Calculated properties

Within SevenNet-0 (machine-learned potential), LaCe$_{2}$SnO (space group P4/mmm) is found to have a formation energy of -1.52 eV per atom. SnC$_{2}$N$_{2}$Se$_{2}$ (space group P-1) was studied in rev-vdW-DF2, where its formation energy equals 0.24 eV per atom. Within MEAM (force field), Mn2Fe2Ni3 (space group Imm2) is found to have a volume of 11.6 Å³ per atom. Within OFR2, CrIr$_{3}$ (space group Pm-3m) (+1.5% shear, axes [110] and [001]) is found to have a density of states within about 0.2 eV of the Fermi level of 0.705 states/eV per atom, a mean Fermi velocity of 5.794 10⁵ m/s, a spin polarisation near the Fermi level of 40.34 %, a largest spin moment on one atom of 1.924 μB, an energy relative to the unstrained cell of 2.681 meV/atom and a shear stress of 4.184 GPa. Hf$_{3}$Ru$_{2}$Ni (space group I4/mmm) (I4/mmm chemical order, 56% hetero-pairs) was studied in PBEsol, where its calculated band gap equals 0.00 eV. Within MACE-MPA-0 (machine-learned potential), Ti$_{4}$Pd$_{2}$Si$_{3}$Ge (space group Amm2) is found to have a formation energy of -0.71 eV per atom. Sc2Ti3N4 (space group P-3m1) (-1% biaxial strain in the (0001) plane) was studied in PBEsol, where its density of states within about 0.2 eV of the Fermi level equals 0.461 states/eV per atom, its energy relative to the unstrained cell equals 3.554 meV/atom and its mean in-plane stress, positive in tension equals -5.005 GPa. Nb$_{4}$Cd$_{3}$ (space group I4/mmm) was studied in PET-OMat-S (machine-learned potential), where its volume equals 20.1 Å³ per atom. Sb$_{2}$STe$_{2}$ (space group P2/m) was studied in r2SCAN+D3(BJ), where its volume equals 30.0 Å³ per atom. Within HSE06, BaCaMg$_{4}$Sb$_{4}$ (space group Cmme) is found to have a calculated band gap of 0.64 eV. GaAl6NP6 (space group Cm) was studied in GFN1-xTB (tight binding), where its volume equals 20.1 Å³ per atom. ScPtCuTl (space group F-43m) was studied in r2SCAN, where its formation energy equals -0.47 eV per atom. Cr2Fe5Ni (space group I4/mmm) was studied in PET-OMat-S (machine-learned potential), where its lowest optical phonon at the zone centre (negative if imaginary) equals 119.8 cm⁻¹. Ir$_{8}$Ni (space group I4/mmm) (-0.75% [100] uniaxial strain) was studied in PET-OMat-S (machine-learned potential), where its energy relative to the unstrained cell equals 1.200 meV/atom and its uniaxial stress, positive in tension equals -3.685 GPa. HfTi$_{3}$Si$_{2}$Ge$_{2}$ (space group Pm) (+1% [001] uniaxial strain) was studied in r2SCAN, where its density of states within about 0.2 eV of the Fermi level equals 0.291 states/eV per atom, its energy relative to the unstrained cell equals 0.783 meV/atom and its uniaxial stress, positive in tension equals 1.617 GPa. CsNa2PSe4 (space group I-42m) was studied in PET-MAD-S 1.6+D3(BJ) (machine-learned potential), where its bulk modulus equals 23 GPa. Within PBEsol, W2CoAg (space group Pmm2) is found to have a formation energy of 0.45 eV per atom. Pb2HfSnO6 (space group P4/mmm) was studied in PBEsol, where its formation energy equals -1.99 eV per atom. Within PBEsol, AgGaOS (space group P2$_{1}$/c) is found to have a lattice constant a of 9.062 Å, a lattice constant b of 5.235 Å, a lattice constant c of 6.003 Å, a density of 5.263 g/cm³, a mean distance to the nearest neighbour of 2.089 Å and a β of the conventional cell of 90.83 °. Within r2SCAN, Co2BiO6 (space group P-31m) is found to have a lattice constant a of 4.874 Å, a lattice constant c of 4.605 Å, a density of 7.411 g/cm³ and a mean distance to the nearest neighbour of 1.888 Å. Cr$_{3}$Ge (space group Pm-3n) was studied in LDA, where its density of states within about 0.2 eV of the Fermi level equals 0.727 states/eV per atom. CrAu$_{3}$ (space group I4/mmm) was studied in SevenNet-l3i5 (machine-learned potential), where its shear modulus (Hill average) equals 17.06 GPa, its Young's modulus (Hill average) equals 48.82 GPa, its elastic constant C11 equals 139.9 GPa, its elastic constant C12 equals 104.4 GPa, its elastic constant C13 equals 110.5 GPa and its elastic constant C33 equals 128.0 GPa. Within TPSSh, NaInSbH (space group P6$_{3}$mc) (same cell size and shape as NaInAsH) is found to have a calculated band gap of 1.07 eV. Within HSE06, CsKCuBrCl$_{6}$ (space group P4$_{2}$/mmc) is found to have a density of 2.776 g/cm³, a mean distance to the nearest neighbour of 2.561 Å, a lattice constant a of 7.627 Å and a lattice constant c of 10.86 Å. SrCaIr$_{3}$Rh (space group R-3m) was studied in SG4, where its volume equals 18.0 Å³ per atom. Within HSE06, Cs$_{2}$Pb$_{2}$AsP (space group R3m) is found to have a mean electron effective mass of 0.31 electron masses. Within PBEsol, Ta4AlW5 (space group P4/mmm) is found to have a volume of 16.3 Å³ per atom. Hf3ZrC2S2 (space group P-3m1) was studied in r2SCAN-L (remark: doubtful: it includes the strain energy of another functional's geometry), where its formation energy equals -1.48 eV per atom. CdGa$_{2}$S$_{2}$Se$_{2}$ (space group P1) was studied in r2SCAN+rVV10, where its calculated band gap equals 2.28 eV. In experiments on CdGa2S2Se2 (phase not stated), the band gap is 2.67 eV (300 K, direct, absorption). tetragonal SiS$_{2}$ (at a pressure of 1.5 GPa) was studied in rSCAN, where its calculated band gap equals 3.25 eV. Within PBEsol+SOC, AuPd3 (space group Cmmm) is found to have a density of states within about 0.2 eV of the Fermi level of 1.554 states/eV per atom and a mean Fermi velocity of 2.591 10⁵ m/s. Within PET-OMat-S (machine-learned potential), Cu$_{6}$MgGe (space group P4/mmm) is found to have a volume of 13.0 Å³ per atom.